First-principles data

HfSbSe$_4$ (C2/m, no. 12) was studied in optB88-vdW, where its mean atomic volume equals 27.0 A^3/atom.
YRhAu2 (I4/mmm) was studied in PET-OMat-S (machine-learned potential), where its mean atomic volume equals 18.5 A^3/atom.
Within DFT (PBEsol), MgZnS2 (Cm) is found to have a mean atomic volume of 20.8 A^3/atom.
Hf8Sn (I4/mmm) was studied in PET-OMat-S (machine-learned potential), where its mean atomic volume equals 22.3 A^3/atom.
Ga$_2$InAsSb$_2$ (Cm, no. 8) was studied in DFT (PBEsol), where its mean atomic volume equals 28.3 A^3/atom.
Within PET-OMat-S (machine-learned potential), ordered CsRbK$_{0.5}$Na$_{0.5}$As (P3m1, no. 156) is found to have a mean atomic volume of 42.3 A^3/atom.
Within PET-OMAD-S (machine-learned potential), the tin lead cadmium telluride SnPb$_2$CdTe$_4$ (P2/m, no. 10) is found to have a mean atomic volume of 31.1 A^3/atom.
Within DFT (PBEsol), SrCd2As2 (P-3m1) is found to have a mean atomic volume of 25.1 A^3/atom.